Simulation summary

formula & symmetry & case & functional & E_surf [J m-2] \\
\hline
NaSrNbVO₆(001) surface & I4₁22, #98 & - & DFT-r2SCAN & 1.0 \\
CaCoBH(001) surface & P4/nmm, #129 & alternative termination, non-spin-polarized & DFT-r2SCAN & 1.6 \\